Calculated properties

A tungsten atom occupying a carbon lattice site in 3C-SiC in F-43m, #216 was studied in DD-RSH-CAM, where its dNN(W–C) at q = +4 equals 2.06 Å, its W off-site displacement, q = +4 equals 1.44 Å, its dNN(W–Si) at q = +2 equals 2.27 Å, its W off-site displacement, q = +2 equals 0.95 Å, its dNN(W–Si) at q = +1 equals 2.25 Å and its W off-site displacement, q = +1 equals 1.00 Å.